the gas-phase abstraction Pt(CH3)2(CO)2 + H → Pt(CH2)(CH3)(CO)2 + H2 was studied in ωB97X-D3(BJ), where its Hirshfeld charge of Pt in the first product equals 0.25 e, its H–H bond distance (new bond, second product) equals 0.76 Å and its Mayer bond order of the newly formed hydrogen–hydrogen bond in the second product equals 1.00. Within ωB97X-D3(BJ), the gas-phase abstraction Pt(CH3)3Cp + OH → Pt(CH2)(CH3)2Cp + H2O is found to have a Hirshfeld charge of Pt in the first product of 0.50 e, a distance between the newly bonded O and H atoms in the second product of 0.96 Å, an O-H Mayer BO (bond formed, product 2) of 1.00 and a charge on the oxygen centre in the second product by Hirshfeld partitioning of -0.33 e.